With HSE06, we obtain for tetragonal ZnHgSeTe (P-4m2) a calculated energy band gap of 0.72 eV.